Simulation summary

Calculations on Ra2La2Fe4O11 (Cmmm) with r2SCAN+U yield a separation of the two highest valence bands in the VBM spin channel of 0.00 eV.
Calculations on gillardite (Cl₂Cu₃H₆NiO₆) with r2SCAN+U yield a separation of the two highest valence bands in the VBM spin channel of 0.01 eV.